Simulation summary

crystal & symmetry & system & method & remark & generalised configuration coordinate offset ΔQ between the 0 and -1 charge states [amu^½ Å] & largest shift in atomic position between the relaxed 0 and -1 charge states [Å] \\
\hline
monoclinic HfO2 & P21/c, no. 14 & Ba–H defect pair (Ba_Hf–H_i), net magnetization 1 μB (q = 0), 0 μB (q = -1), metastable geometry for q = -1 & DD-r2SCAN & one charge is never the lowest (negative U) & 5.23 & 0.33 \\